AuS2Sb (space group C2/c)
functional: hybrid DFT (HSE06)
calculated energy gap: 2.10 eV

NiO3Ra (space group P6_3/mmc)
functional: hybrid DFT (HSE06)
calculated energy gap: 3.23 eV

Bi6O12Te (space group C2/m)
functional: hybrid DFT (HSE06)
calculated energy gap: 3.65 eV

zinc-blende cadmium selenide (space group F-43m)
functional: hybrid DFT (HSE06)
calculated energy gap: 1.49 eV
experiment: band gap 1.7 eV (sphalerite, 300 K, direct)

VO2F (vanadium dioxyfluoride) (space group P2_1/c)
functional: DD-RSH-CAM
calculated energy gap: 4.88 eV

Mg5N6Si2 (space group C222)
functional: hybrid DFT (HSE06)
calculated energy gap: 3.53 eV

Ca2Hf4O13Sr3 (space group Cmc2_1)
functional: hybrid DFT (HSE06)
calculated energy gap: 5.95 eV

As4GaGeInZn (space group I-4)
functional: hybrid DFT (HSE06)
calculated energy gap: 0.86 eV

Ag2GeMgTe4 (space group I-4)
functional: hybrid DFT (HSE06)
calculated energy gap: 1.12 eV

B3O12PaTa2 (space group Fddd)
functional: hybrid DFT (HSE06)
calculated energy gap: 4.80 eV

Bi8F6Ti (space group P4/nmm)
functional: DFT (r2SCAN)
calculated energy gap: 0.87 eV

FMoN (space group P6_3mc)
functional: hybrid DFT (HSE06)
remark: without spin-orbit coupling
calculated energy gap: 0.00 eV